mBEEF run on Ca3Mg2In2 (001) surface [Immm], 10.5 Å thick film (remark: doubtful: it includes the strain energy of another functional's geometry) finished: E_surf = 0.58 J m-2
PET-OMat-S (machine-learned potential) run on Pb4SnS5 [I4/m] (remark: without LO-TO splitting) finished: ω_max(Γ) = 197 1/cm
vdW-DF3-opt1 run on PdTeI2, sheet finished: E_vac − E_VBM = 5.93 eV
r2SCAN meta-GGA run on ScWCr4 [F-43m], neutral Cr-on-Sc antisite defect, cell size N_atoms = 24 finished: average outward displacement of the defect's nearest neighbors = -0.027 Å, maximum host-atom displacement = 0.035 Å
vdW-DF2 run on SnHg3S4 [I-42m], Cu substitutional on Sn, 1/4 substitution (remark: doubtful: it includes the strain energy of another functional's geometry) finished: substitution energy = 0.10 eV
r2SCAN meta-GGA run on Al6N5As [R3], Ge substitutional on As, 1/4 substitution finished: total spin moment m_s of the cell = 1 Bohr magnetons, maximum local spin moment = 0.218 Bohr magnetons
r2SCAN meta-GGA run on double perovskite Sr2AlNbO6, P substitutional on Al, 1/4 substitution finished: unit-cell edge length a = 7.760 Å, ⟨d⟩ from the doped site to its 6 NNs = 1.741 Å, atomic volume change ΔΩ/Ω_0 = -1.046 %
optPBE-vdW run on Ir (0001) surface [P6_3/mmc], 11.1 Å thick film (remark: doubtful: it includes the strain energy of another functional's geometry) finished: E_surf = 2.39 J m-2